Simulation summary

We ran PBE0-D3(BJ)/SMD//B3LYP-D4 on HF-assisted B–F bond hydrolysis in aqueous [BF$_{3}$-F]⁻ (3 extra explicit water molecules, etchant 1 M, non-lowest alternative pathway, dissociative route) (remark: this method missed its lab check; rough, as a constrained structure stands in for a saddle) and found that its Gibbs energy barrier at 25 °C (largest rise from the reactants or any minimum reached first) is 151.8 kJ/mol.

When Zn$_{Al}$–Ge$_{Al}$ in alpha-Al$_{2}$O$_{3}$ (charge -1, spin 1/2, about C3 symmetry, nucleus: Ge with 6 O at 1.99 to 2.07 Å, part of the defect and with the most spin) is calculated with DD-PBE0 on HSE06 geometries (remark: this charge is never the stable one), the quadrupole coupling eQVzz/h of ⁷³Ge is 11.3 MHz and the net spin on the atom (in its Voronoi cell) is 0.416 electrons.

We ran HSE06+D3(BJ) on interstitial O near the interface of amorphous HfO2 on monolayer WSe2 (0.1 Å into the monolayer WSe2 from interface 1, bonded to 1 Hf + 1 Se at charge 0, bonded to 3 Hf at charge -2) (remark: one site in one model; shallow levels aren't counted; the defect moves or rebonds away from this site; its depth differs with its charge) and found that its stable charge across the gap of monolayer WSe2 is -2 e.

When the band of the symmetric N-H stretch of weakly hydrogen-bonded NH2 bonded to Hf and Si (one mode per cell) at the reacting site after the step N-Hf(NH2)(NEtMe)2* + NH3 → N-Hf(NH2)2(NEtMe)* + HNEtMe (earlier: Hf(NEtMe)4 binds at N-H and loses NEtMe as HNEtMe, then NH3 replaces the grafted group's NEtMe with NH2, releasing HNEtMe) on β-phase Si$_{3}$N$_{4}$ (0001) surface with areal densities of 6.0 NH$_{2}$/nm² and 6.0 NH/nm² (cell area 1.5 nm²) is calculated with r2SCAN+rVV10 (remark: such values missed their lab check in r2SCAN+rVV10; the product may have lower forms; rough for a hydrogen-bonded group), the anharmonic wavenumber (Morse estimate) is 3296 cm-1.

When an F atom (in C2F3O2; bonded to C; one of 3 alike) of the adsorbed product of the step OH* + CF3COOH → O2CCF3* + H2O on hydroxylated β-Ga$_{2}$O$_{3}$(010) (5.8 terminal OH/nm², 5.8 bridging OH/nm²) (adsorbate coverage of 0.73 per nm²) is calculated with PBEsol ΔSCF on r2SCAN+rVV10 geometries (remark: not checked against measurements; the product may have lower forms), the core-level F 1s binding-energy shift (relative to F bonded to C in gaseous CF3COOH) is -1.27 eV.

When K diffusion via vacancies in TiRu [Pm$\bar{3}$m] (occupying the Ru lattice site, associated with a missing Ru atom) is calculated with DFT-r2SCAN (remark: not checked against measurements; activation energies built on it missed their lab check), the migration barrier (in all three dimensions) is 4.36 eV and the top of the highest hop in which the guest moves (above the lowest guest-vacancy pair) is 4.36 eV.

When a lone Sn adatom at a square-microfaceted A step on Os(0001) is calculated with transition-state theory on r2SCAN+rVV10 (remark: this method missed its lab check on barriers; only a scale, as the barrier is under 3 kT), the rate per path of hopping on the terrace (250 °C) is 8.8e+10 s⁻¹ and the rate per path of hopping on the terrace (400 °C) is 1.6e+11 s⁻¹.

We ran PBEsol ΔSCF on r2SCAN+rVV10 geometries on a Ti atom (in C9H21O3Ti; bonded to 3 O, and to 2 O of the surface) of the adsorbed product of the step Ti(OiPr)4 → Ti(OiPr)3* + OiPr* on pristine (101) facet of anatase TiO$_{2}$ (adsorbate coverage of 0.86 per nm²) (remark: its lab check passed, but had no case like this; its calibration, in a metal, may not carry over; the product may have lower forms; less sure for a transition metal in a compound) and found that its core-level Ti 2p3/2 binding energy (from the vacuum level of the adsorbate-free surface, calibrated to one measured line) is 462.92 eV.

When an O vacancy holding one H (charge 0; with one electron trapped on metals) in amorphous gallium zinc oxide with an atomic Ga:Zn ratio of 1:2 is calculated with LAK on r2SCAN geometries (remark: not checked against measurements; a learned potential made the glass; such forms are almost never the stable ones; some sites may ionize in a larger cell; some sites aren't minima in HSE06), the standard deviation of the whole ESR pattern from In, Ga and H hyperfine splittings (mean over 24 sites) is 63.7 mT, the standard deviation of the whole ESR pattern from In, Ga and H hyperfine splittings (lowest of 24 sites) is 1.4 mT, the standard deviation of the whole ESR pattern from In, Ga and H hyperfine splittings (highest of 24 sites) is 135.9 mT and the scatter (1σ) of the standard deviation of the whole ESR pattern from In, Ga and H hyperfine splittings (over 24 sites) is 47.9 mT.

When Ti substituting for Ru at the Σ7 (321)[$\bar{1}$11] symmetric tilt grain boundary in CsCl-type RuAl (substitutional at the most compressed Ru site, one solute per 1.00 nm²) is calculated with DFT-r2SCAN (remark: not checked against measurements), the segregation energy from a substitutional site in bulk RuAl (negative if bound) is -0.20 eV.

We ran r2SCAN-D4//ωB97X-D3(BJ) on the gas-phase proton-transfer reaction SiHCl$_{3}$ + (CH$_{3}$)$_{3}$CNH$_{2}$ → SiHCl$_{2}$NHC(CH$_{3}$)$_{3}$ + HCl and found that its reaction enthalpy at 298 K is 19.0 kJ/mol.

When an isolated Co adatom on Cu(111) with 25% Mn in the top layer is calculated with transition-state theory on r2SCAN+rVV10 with PBEsol's prefactor (remark: not checked against measurements; the added element's arrangement is assumed), the rate per path of hopping in the easiest direction (25 °C) is 1.2e+06 s⁻¹, the rate per path of hopping in the easiest direction (100 °C) is 2.4e+07 s⁻¹, the rate per path of hopping in the easiest direction (250 °C) is 7e+08 s⁻¹ and the rate per path of hopping in the easiest direction (400 °C) is 4.6e+09 s⁻¹.

When C$_{Ge}$–Bi$_{Ge}$ in Ge (lowest formation energy configuration for each q) is calculated with DD-r2SCAN, the relaxation volume (charge -1, Fermi level at the valence band top) is -3.4 Å³, the relaxation volume (charge -1, Fermi level at the conduction band bottom) is -11.1 Å³, the slope of the formation energy with tensile biaxial strain in the (001) plane (charge -1, Fermi level at the valence band top) is 20 meV/%, the slope of the formation energy with tensile strain under uniaxial stress along [110] (charge -1, Fermi level at the valence band top, minimum over orientations) is -40 meV/% and the slope of the formation energy with tensile strain under uniaxial stress along [110] (charge -1, Fermi level at the valence band top, maximum over orientations) is 60 meV/%.

We ran r2SCAN ΔSCF on r2SCAN+rVV10 geometries on a surface Zn atom (bonded to 4 O; 1.3 Å below the adsorbate-free surface's top heavy atom; Zn-O 1.95 to 2.11 Å; one of 2 alike) beside the adsorbed product of the step O-H* + O-GaMe2* → (O)2GaMe* + CH4 (earlier: GaMe3 binds at O-H and loses Me as CH4) on hydroxylated wurtzite ZnO(0001), with 5.6 bridging OH per nm² (coverage 0.92 per nm²) (remark: its lab check passed, but had no case like this; the slab has an unscreened polarization field; the product may have lower forms) and found that its final-state (screening) part of the Zn 2p3/2 shift (relative to the substrate's own line) is 0.20 eV.

We ran DFT-r2SCAN on NbN [Fm-3m] (in tension along [210], other stresses relaxed) (remark: in r2SCAN the structure is unstable, or nearly so, even before it's strained) and found that its strain energy (at 1% tensile strain) is 1.0 meV/atom, its strain energy (at 2.5% tensile strain) is 6.1 meV/atom, its strain energy (at 3.8% tensile strain) is 13.7 meV/atom, its strain energy (at 4.4% tensile strain) is 18.2 meV/atom, its strain energy (at 5% tensile strain) is 23.2 meV/atom and its strain energy (at 6.2% tensile strain) is 34.3 meV/atom.

We ran DFT-HSE06 on a Si vacancy close to the SiO$_{2}$/strained Si$_{0.75}$Ge$_{0.25}$(110) interface (in-plane lattice constant of Si) (8.5 Å from interface 2 on the Si$_{0.75}$Ge$_{0.25}$ side, at a site with 1 Ge and 3 Si nearest neighbours) (remark: one site in one model; a nearby site is lower; a lower state of another sort isn't counted; this method missed its lab check) and found that its effective correlation energy U (charge 0) is 0.79 eV and its effective correlation energy U (charge -1) is 0.35 eV.